LDA predicts that a CSe5Y6(010) slab (space group C2/m, #12) (11.9 Å film) (remark: doubtful: it includes the strain energy of another functional's geometry) has a surface energy per unit area of 1.04 J/m².
MACE-MPA-0 (machine-learned potential) predicts that the (001) surface of FeAuSb4 (space group P21/c) (12.9 Å film) has a surface energy per unit area of 0.36 J/m².
HSE06 gives an AgC2K(110) slab (space group P4/mmm, #123) (14.9 Å film) a surface energy per unit area of 0.14 J/m².
PET-OMat-S (machine-learned potential) predicts that the (010) surface of BeCd2SeTe2 (space group Imm2) (6.4 Å film) has a surface energy per unit area of 0.27 J/m².
r2SCAN+rVV10 gives the (10-10) surface of Sc3RhNi2Sn3 (space group P-62m) (6.3 Å film) a surface energy per unit area of 1.83 J/m².
r2SCAN gives a Fe2MnNi2Pd(110) slab (space group P4/mmm, #123) (7.4 Å film) a surface energy per unit area of 2.01 J/m².
r2SCAN gives an AlAu(010) slab (space group Pnma, #62) (3.5 Å film) a surface energy per unit area of 1.12 J/m².
MACE-MPA-0 (machine-learned potential) predicts that a NiSbTe(110) slab (space group P213, #198) (8.9 Å film) has a surface energy per unit area of 0.58 J/m².
BEEF-vdW predicts that a CuIn3(010) slab (space group P21/m, #11) (3.9 Å film) (remark: doubtful: it includes the strain energy of another functional's geometry) has a surface energy per unit area of 0.57 J/m².
r2SCAN+SOC predicts that a BaSiSnSrZn2(11-20) slab (space group P3m1, #156) (6.7 Å film) (remark: doubtful: it includes the strain energy of another functional's geometry) has a surface energy per unit area of 0.87 J/m².
r2SCAN+SOC predicts that the (100) surface of Sc2RuZn4 (space group P4/nmm) (13.4 Å film) (remark: doubtful: it includes the strain energy of another functional's geometry) has a surface energy per unit area of 1.58 J/m².
MS-PBEl predicts that a BaPdSn(110) slab (space group P213, #198) (10.0 Å film) (remark: doubtful: it includes the strain energy of another functional's geometry) has a surface energy per unit area of 0.65 J/m².
MACE-MPA-0 (machine-learned potential) predicts that an AlAsGaSb(100) slab (space group Pmm2, #25) (10.5 Å film) has a surface energy per unit area of 0.52 J/m².
PBEsol gives an AsGaIn2P2(100) slab (space group I-4m2, #119) (4.1 Å film) a surface energy per unit area of 0.55 J/m².
PET-OMAD-S (machine-learned potential) predicts that the (110) surface of Ba3Au (space group Cmcm) (4.2 Å film) has a surface energy per unit area of 0.27 J/m².
WC predicts that a N3O2Zr8(110) slab (space group C2/m, #12) (5.5 Å film) (remark: doubtful: it includes the strain energy of another functional's geometry) has a surface energy per unit area of 2.06 J/m².